Simulation summary

| compound | space group | system | functional | remark | result |
|---|---|---|---|---|---|
| tetragonal intermetallic MgTa2Pd9 | No. 123 | Mo-on-Ta substitution (Mo_Ta), 1 out of 8 | PBEsol | doubtful | total magnetization of the cell 1.874 μ_B |
| monoclinic WAlO4 (tungsten aluminum oxide) | No. 12 | Mo-on-Al substitution (Mo_Al), 1 out of 8 | PBEsol+SOC | doubtful: the run may have ended in a false, metastable or unconverged electronic or spin state | total magnetization of the cell 0.225 μ_B; max. atomic spin moment ms 0.092 μ_B; maximum absolute m_orb over all atomic sites 0.055 μ_B |
| B1 InN | - | Fe-on-In substitution (Fe_In), 1 out of 16 | r2SCAN | - | total magnetization of the cell 5 μ_B; max. atomic spin moment ms 3.948 μ_B |
| triclinic Al6Ga4P5Sb5 | No. 1 | neutral Sb-site vacancy (V_Sb) (site 3 of 5), 40 atoms per supercell | r2SCAN | doubtful | total magnetization of the cell 0.111 μ_B; max. atomic spin moment ms 0.027 μ_B |
| BaLa2PdO5 | P4/mbm | P substituting for O (6-fold site), 1 in 20 | PBEsol | - | total magnetization of the cell 1 μ_B; max. atomic spin moment ms 0.266 μ_B |
| baddeleyite O2Ti | - | Ge-on-O substitution (Ge_O) (3-fold site), 6.25% Ge-doped | r2SCAN | - | total magnetization of the cell 2 μ_B; max. atomic spin moment ms 0.348 μ_B |
| β-O5V2 | No. 11 | Al-on-vanadium substitution (Al_V) (4-fold site), 1 out of 8 | r2SCAN+rVV10 | - | total magnetization of the cell 2 μ_B; max. atomic spin moment ms 0.750 μ_B |
| trigonal C2Mo3N2Ti | No. 156 | neutral Mo-site vacancy (V_Mo) (site 1 of 3), 32 atoms per supercell | HSE06 | doubtful | total magnetization of the cell 2.781 μ_B |
| orthorhombic Eu2I2O | No. 72 | P-on-O substitution (P_O), 1 out of 6 | SOGGA11 | - | total magnetization of the cell 83 μ_B; max. atomic spin moment ms 6.567 μ_B |
| antifluorite GeMg2 | No. 225 | Cr-on-Mg substitution (Cr_Mg), 1 out of 32 | PBEsol | - | total magnetization of the cell 4 μ_B; max. atomic spin moment ms 3.579 μ_B |
| monoclinic Ni2O7PV | No. 8 | Cr-on-Ni substitution (Cr_Ni), 1 out of 6 | r2SCAN | - | total magnetization of the cell 14 μ_B |
| orthorhombic RbGd2CuS4 (rubidium gadolinium copper sulfide) | No. 63 | Lu-on-Gd substitution (Lu_Gd), 12.5% Lu-doped | PBEsol | - | total magnetization of the cell 49 μ_B; max. atomic spin moment ms 6.901 μ_B |
| TlHSnF6 | P1 | In substituting for Sn, 1 in 4 | PBEsol | - | total magnetization of the cell 1 μ_B; max. atomic spin moment ms 0.264 μ_B |
| LiFeSiO4 | Pc | neutral O vacancy (site 2 of 4), 28-atom cell | WC | doubtful: the moment doesn't fit the electron count, so bands are partly filled on this k-mesh | total magnetization of the cell 19.85 μ_B; max. atomic spin moment ms 3.984 μ_B |
| hexagonal Ba2Mg2OSb2 | No. 194 | neutral Ba-site vacancy (V_Ba) (3-fold site), 42 atoms per supercell | vdW-DF2 | doubtful: the moment doesn't fit the electron count, so bands are partly filled on this k-mesh | total magnetization of the cell 0.869 μ_B; max. atomic spin moment ms 0.081 μ_B |
| monoclinic Rb2FeI4 (rubidium iron iodide) | No. 4 | Br-on-I substitution (Br_I) (site 1 of 4), 1 out of 16 | PBEsol | - | total magnetization of the cell 16 μ_B; max. atomic spin moment ms 3.295 μ_B |
| triclinic CIn5N5Sc | No. 1 | large pair separation | OFR2 | doubtful: the moment doesn't fit the electron count, so bands are partly filled on this k-mesh | total magnetization of the cell 1.869 μ_B; max. atomic spin moment ms 0.446 μ_B |
| stannite-type Cu2HgSe4Sn | - | Mn-on-Cu substitution (Mn_Cu), 1 out of 8 | r2SCAN | doubtful: the moment doesn't fit the electron count, so bands are partly filled on this k-mesh | total magnetization of the cell 4.49 μ_B; max. atomic spin moment ms 4.374 μ_B |
| trigonal Cd3Mg3Se5Te | No. 156 | P-on-Se substitution (P_Se) (site 5 of 5), 1 out of 20 | r2SCAN+D4 | doubtful: the moment doesn't fit the electron count, so bands are partly filled on this k-mesh | total magnetization of the cell 0.556 μ_B; max. atomic spin moment ms 0.243 μ_B |
| trigonal BaCa2Br6 (barium calcium bromide) | No. 162 | neutral Br-site vacancy (V_Br), 27 atoms per supercell | r2SCAN+D3(BJ)-ATM | - | total magnetization of the cell 1 μ_B; max. atomic spin moment ms 0.072 μ_B |
| rhombohedral Mg2InCr3S8 (magnesium indium chromium sulfide) | No. 166 | Fe-on-Mg substitution (Fe_Mg), 1 out of 4 | PBEsol | not the ground state | total magnetization of the cell 22 μ_B; max. atomic spin moment ms 3.115 μ_B |
| tetragonal BaCu2O4 (barium copper oxide) | No. 88 | neutral Ba-site vacancy (V_Ba), 28 atoms per supercell | PBEsol | - | total magnetization of the cell 2.001 μ_B; max. atomic spin moment ms 0.150 μ_B |
| tetragonal Li2InGaSe4 (lithium indium gallium selenide) | No. 82 | neutral In-site vacancy (V_In), 40 atoms per supercell | r2SCAN | - | total magnetization of the cell 1 μ_B; max. atomic spin moment ms 0.135 μ_B |
| Sr2FeTaO6 | Fm-3m | neutral H interstitial, 30-atom cell | MS0 | not the ground state | total magnetization of the cell 14 μ_B; max. atomic spin moment ms 4.155 μ_B |
| trigonal Al4Ga4Se5Te3 | No. 156 | As-on-Te substitution (As_Te) (site 1 of 3), 1 out of 9 | r2SCAN+rVV10 | doubtful | total magnetization of the cell 0.335 μ_B; max. atomic spin moment ms 0.049 μ_B |
| 2H-CuO2Sc | - | Pt-on-Cu substitution (Pt_Cu), 1 out of 8 | LDA | doubtful: the moment doesn't fit the electron count, so bands are partly filled on this k-mesh | total magnetization of the cell 0.878 μ_B; max. atomic spin moment ms 0.327 μ_B |
| Ga3InSSe3 | - | Zn-on-Ga substitution (Zn_Ga) (next to 1 In, 1 S and 2 Se) in a sheet, 1 out of 12 | r2SCAN+rVV10 | - | total magnetization of the cell 1 μ_B; max. atomic spin moment ms 0.138 μ_B |
| ordered WS1.5Te0.5 | - | vanadium-on-W substitution (next to 5 S and 1 Te) in a sheet, 1 out of 12 | PBEsol | - | total magnetization of the cell 1 μ_B; max. atomic spin moment ms 0.304 μ_B |
| tetragonal AgFSrTe | No. 129 | Sb-on-Te substitution (Sb_Te), 1 out of 8 | r2SCAN | doubtful | total magnetization of the cell 0.333 μ_B; max. atomic spin moment ms 0.089 μ_B |
| Nb2Mo2O11 | R-3m | Ta substituting for Mo, 1 in 4 | optB88-vdW | - | total magnetization of the cell 1 μ_B; max. atomic spin moment ms 0.431 μ_B |
| monoclinic KCr3S5 (potassium chromium sulfide) | No. 12 | neutral S-site vacancy (V_S) (site 4 of 5), 36 atoms per supercell | r2SCAN+rVV10 | not the ground state | total magnetization of the cell 38 μ_B; max. atomic spin moment ms 3.356 μ_B |
| hexagonal Bi2Ge3O9 | No. 176 | Sr-on-Bi substitution (Sr_Bi), 1 out of 4 | LAK | - | total magnetization of the cell 1 μ_B; max. atomic spin moment ms 0.187 μ_B |